Computed values

formula	space group	method	density of states N(E) averaged over approximately E_F ± 0.2 eV [states/eV per atom]	Fermi velocity averaged over the Fermi surface [10⁵ m/s]
NbAl3	Pm-3m	LDA	0.554	5.309